{"compound": "KRb3Pd2H4", "space_group": "Amm2", "method": "r2SCAN", "static k value": 9.0}
{"compound": "InGaZnO4", "space_group": "R3m", "system": "-4.5% uniaxial strain along [11-20]", "method": "r2SCAN+D3(BJ)", "static k value": 10.3}
{"compound": "MgO2", "space_group": "Pa-3", "system": "-1.5% biaxial strain in the (001) plane, other dimensions held", "method": "PBEsol+D3(BJ)", "static k value": 6.2}
{"compound": "Ba2CN2Cl2", "space_group": "C2/m", "method": "PBEsol", "static k value": 7.9}
{"compound": "Sc2CuAgSn2S6", "space_group": "Cm", "system": "+1% uniaxial strain along [100]", "method": "PBEsol", "remark": "doubtful", "static k value": 36.6}
{"compound": "LaLuNb2O8", "space_group": "Cm", "method": "PBEsol", "static k value": 54.6}
{"compound": "ScAuO2", "space_group": "P6_3/mmc", "method": "r2SCAN", "static k value": 13.6}
{"compound": "Li2CaMgBr4Cl2", "space_group": "P1", "system": "+2% uniaxial strain along [010]", "method": "PBEsol", "static k value": 9.0}
{"compound": "MgBe2ZnSe4", "space_group": "P-42m", "method": "r2SCAN+D3(BJ)-ATM", "static k value": 8.1}
{"compound": "Rb2Cd2F4BrCl", "space_group": "I4mm", "system": "at 2 GPa", "method": "PBEsol", "static k value": 6.8}
{"compound": "YCd2SbO6", "space_group": "R3", "method": "PBEsol", "static k value": 16.6}
{"compound": "LiTlS", "space_group": "P3m1", "method": "PBEsol", "static k value": 15.4}